Li2SbNbO6 (R-3) (uniaxially strained by +2% along [11-20]) was studied in DFT (PBEsol), where its volume equals 10.6 Å³/atom.

Within SevenNet-l3i5 (machine-learned potential), AuGa3 (Pm-3n) (P = 10 GPa) is found to have a volume of 16.8 Å³/atom.

Within DFT (PBE), La5Pb3 (P63/mcm) is found to have a density of 7.683 g/cm³, a mean distance to the nearest neighbour of 3.341 Å, a lattice constant a of 9.627 Å, a lattice constant c of 7.089 Å and a mean distance from the Pb site to its 11 nearest neighbours of 3.618 Å.

Within r2SCAN meta-GGA, InAlO3 (R32) (uniaxially strained by +0.75% along [0001]) is found to have a mean electron mass of 0.29 m_e.